We ran LDA on α-cristobalite-like carbon dioxide (-3.6% biaxial strain in (001), no Poisson relaxation) and found that its hole mass (harmonic mean over directions) is 1.359 m_e. When MoCrO6 (space group Amm2, #38) is calculated with r2SCAN, the hole mass (harmonic mean over directions) is 1.528 m_e. When Ag3Cu5O4 (space group Cm) (+1.5% biaxial strain in the (001) plane) is calculated with vdW-DF-cx (remark: doubtful: the gap is so narrow that the bands may be inverted), the hole mass (harmonic mean over directions) is 1.136 m_e. We ran LDA on InAlSeTe (space group P3m1, #156) (+1.6% biaxial strain in (0001), no Poisson relaxation) and found that its hole mass (harmonic mean over directions) is 0.240 m_e, its energy relative to the unstrained cell is 4.198 meV/atom and its mean in-plane stress, positive in tension is 1.395 GPa. When PbSnO3 (space group P4mm) is calculated with LDA (remark: doubtful), the hole mass (harmonic mean over directions) is 1.674 m_e. We ran PBE on BaPbAl4Te8 (space group P422) (remark: doubtful) and found that its hole mass (harmonic mean over directions) is 0.350 m_e. We ran PBE on AlGa3O6 (space group Cm, #8) (-1% [001] uniaxial strain) (remark: doubtful) and found that its hole mass (harmonic mean over directions) is 3.550 m_e. We ran PBEsol on In3GaP4 (space group R3m) (+3% uniaxial strain along [0001]) and found that its hole mass (harmonic mean over directions) is 0.105 m_e, its energy relative to the unstrained cell is 7.794 meV/atom and its uniaxial stress, positive in tension is 3.510 GPa. When GaB4P5 (space group Cm, #8) is calculated with LAK, the hole mass (harmonic mean over directions) is 0.314 m_e. We ran PBEsol on Pb3LaTa3O12 (space group R3m, #160) (+2% [0001] uniaxial strain) and found that its hole mass (harmonic mean over directions) is 0.858 m_e, its energy relative to the unstrained cell is 2.494 meV/atom and its uniaxial stress, positive in tension is 3.149 GPa. We ran GLLB-SC on Cu2GaAlSe4 (space group I-4, #82) (+3% [100] uniaxial strain) and found that its hole mass (harmonic mean over directions) is 0.304 m_e. When NbSe2Br2 (space group C2/m, #12) (+3.6% biaxial strain parallel to (001)) is calculated with r2SCAN+D3(BJ)-ATM (remark: doubtful), the hole mass (harmonic mean over directions) is 1.554 m_e. When Cs4SnS4 (space group P-43m, #215) is calculated with mBJ (remark: doubtful), the hole mass (harmonic mean over directions) is 2.857 m_e. We ran LDA on AlIn2GaO6 (space group R3, #146) (remark: doubtful) and found that its hole mass (harmonic mean over directions) is 1.792 m_e. We ran LDA on MgScGaSnN4 (space group Pm) and found that its hole mass (harmonic mean over directions) is 0.716 m_e. We ran GLLB-SC on Cd6S5Se (space group P3m1) (+0.8% biaxial strain in the (10-10) plane) and found that its hole mass (harmonic mean over directions) is 0.475 m_e. When nitratine (NaNO3) (space group R-3c) (-0.75% biaxial strain in the (11-20) plane) is calculated with PBE (remark: doubtful), the hole mass (harmonic mean over directions) is 7.037 m_e. We ran optB88-vdW on Ta3SbO10 (space group Pmm2, #25) and found that its hole mass (harmonic mean over directions) is 2.020 m_e. When Hf3Si3N8 (space group Pm, #6) is calculated with r2SCAN (remark: doubtful), the hole mass (harmonic mean over directions) is 1.598 m_e. We ran mBJ on Sc2GaAlO6 (space group P-6m2, #187) and found that its hole mass (harmonic mean over directions) is 1.477 m_e. We ran r2SCAN+rVV10 on AlTaCl8 (space group P2) (remark: doubtful) and found that its hole mass (harmonic mean over directions) is 5.046 m_e. When zinc fluoride (ZnF2) (space group P6222, #180) is calculated with PBEsol+D3, the hole mass (harmonic mean over directions) is 2.116 m_e. When In2Ga2Al3P7 (space group I-4m2, #119) (-1% [001] uniaxial strain) is calculated with LDA, the hole mass (harmonic mean over directions) is 0.243 m_e. When Pb3SeO6 (space group Cmcm, #63) (at p = 1.5 GPa) is calculated with rVV10 (remark: doubtful), the hole mass (harmonic mean over directions) is 1.898 m_e. When LiAlS2 (space group R3m) is calculated with PBE (remark: doubtful), the hole mass (harmonic mean over directions) is 0.904 m_e. We ran r2SCAN on MgScSe2I (space group P2/m, #10) (remark: doubtful) and found that its hole mass (harmonic mean over directions) is 0.630 m_e. We ran r2SCAN on lanthanum aluminate (LaAlO3) (space group I4/mcm, #140) ([110]–[001] shear strain: +4.5%) (remark: doubtful) and found that its hole mass (harmonic mean over directions) is 1.013 m_e. We ran PBE on Ga7P2As5 (space group R3m, #160) and found that its hole mass (harmonic mean over directions) is 0.080 m_e. We ran PBEsol on SnSiC2 (space group P63mc, #186) ([1-100]–[0001] shear strain: +4.5%) and found that its hole mass (harmonic mean over directions) is 0.479 m_e, its energy relative to the unstrained cell is 7.485 meV/atom and its shear stress is 4.045 GPa. We ran PBEsol on Al6PAs2Sb3 (space group P3m1, #156) and found that its hole mass (harmonic mean over directions) is 0.253 m_e. When MgCdZnO3 (space group Cm, #8) (at p = 4 GPa) is calculated with PBEsol (remark: doubtful), the hole mass (harmonic mean over directions) is 0.542 m_e. When LiBiV4O12 (space group P-1, #2) (at p = 10 GPa) is calculated with r2SCAN, the hole mass (harmonic mean over directions) is 0.817 m_e.